Simulation summary

| Crystal | Case | Theory | Remark | Result |
|---|---|---|---|---|
| product adduct in the gas-phase ligand-exchange reaction of SiHCl<sub>3</sub> with AlH<sub>3</sub> to give SiH<sub>2</sub>Cl<sub>2</sub> and AlH<sub>2</sub>Cl | singlet state | ωB97X-D3(BJ) | - | aluminum–chlorine distance for the bond that the reaction forms 2.14 Å; aluminum-chlorine bond order from Mayer analysis for the bond that the reaction forms 1.02 |
| amorphous In-Ga-Zn-O (In:Ga:Zn = 3:1:2) | O atom (bonded to 1 In, 1 Ga and 1 Zn; 2.75 Å from the defect) at an O vacancy holding one H (charge +1; as H on metal; the missing O was bonded to 2 In and 1 Ga; nearest metals Ga at 1.8 Å, In at 2.2 Å, In at 2.4 Å, Ga at 3.4 Å and Zn at 3.5 Å) | r2SCAN meta-GGA | not checked against measurements; a learned potential made the glass; without the cell's charged background, about 0.2 eV higher per unit of positive charge; with the core hole its sign may differ | initial-state O 1s core-level binding energy shift relative to the O average in the defect-free film 0.33 eV; initial-state chemical shift of the O 1s XPS binding energy from the same atom's defect-free value 0.10 eV |
| the gas-phase reaction Si(CH3)3(N(CH3)2) → Si(CH3)3(NCH3) + CH3 | - | CCSD(T)//PBE0-D3(BJ) | - | Δ<sub>r</sub>H(298 K) 351.1 kJ mol⁻¹ |
| gaseous ReO2Cl2 | name: dichlorodioxorhenium | B2GP-PLYP-D3(BJ)//ωB97X-D3(BJ) | not checked against measurements | vertical ionization energy 8.92 eV; AIE 8.57 eV; vertical electron affinity (VEA) 2.30 eV; EA_ad 2.75 eV; E(neutral) − E(anion) at the anion's equilibrium geometry 3.02 eV |
| unsupported w-GaN(11-20) film (P6_3mc, 10 cation layers) | 1 HCl(ads) per side per cell, cell area 29 Å² | one-shot HSE06 on r2SCAN+rVV10 orbitals and geometries | not checked against measurements; sensitive to the arrangement of H; the k-mesh can miss a band edge | VBM depth below the mean vacuum level of the two faces 7.60 eV; depth of the conduction band minimum below the vacuum level, averaged over both faces 4.52 eV; computed bandgap energy (counting any surface states) 3.1 eV |
| NH<sub>3</sub>-assisted Ti-O hydrolysis step in aqueous etching of TiO<sub>2</sub> (modeled by the Ti(OH)<sub>3</sub>-OTi(OH)<sub>3</sub> cluster) | extra explicit H2O: 3, etchant: 1 mol/L, reaction type: hydrolysis | ωB97M-V/SMD//B3LYP-D4 | this method missed its lab check; includes the metal's uptake of water; the metal may hold too few waters; forms with a further bridge, which can be much lower, were left out | complexation free energy at 25 °C (reactant complex minus separated reactants) -5.9 kJ mol⁻¹; Gibbs free energy of activation for Ti–O bond cleavage at 25 °C relative to the separated reactants 34.0 kJ mol⁻¹; G(product complex) − G(separated reactants) at 25 °C 16.8 kJ mol⁻¹ |
| GaAs (F-43m) with Mg on 6.25% of the Ga sites (1.4×10²¹ cm⁻³) | periodic array of neutral dopants, at the undoped r2SCAN lattice, no spin-orbit coupling | LAK on r2SCAN geometries | the same calculation in HSE06 missed its lab check | shift of the absorption onset to higher energy on adding as many holes to the rigid bands of the undoped host 0.627 eV; optical effective mass of the undoped host at the same hole concentration in the rigid-band approximation 0.453 m_0; unscreened plasmon energy of the undoped host at matched hole density in the rigid-band approximation (RBA) 2.05 eV |
| isolated system of one neutral lithium atom and one neutral nitrogen atom | zero of energy at infinitely separated atoms, lowest electronic state obtained | scalar-relativistic MP2 | not checked against measurements | interaction energy at a separation of 1.2 Å 2.239 eV; interaction energy at a separation of 1.3 Å 0.655 eV; interaction energy at a separation of 1.4 Å -0.305 eV; interaction energy at a separation of 1.5 Å -0.847 eV |